According to DFT-r2SCAN, a (0001)-oriented surface of MgHfGe3O9 (space group R-3) has a surface energy of 1.1 J/m2.

At the DFT-r2SCAN level, the (01-15) surface of Li2Ni2Ga3 (space group R3m) (no spin) shows a surface energy of 0.8 J/m2.

According to DFT-r2SCAN, a (110)-oriented surface of Na2TiO3 (space group Cc) (remark: perhaps lowered by a distortion) has a surface energy of 0.7 J/m2.

At the r²SCAN+rVV10 level, a (031)-oriented surface of CoBi3 (space group P21/c) shows a surface energy of 0.3 J/m2.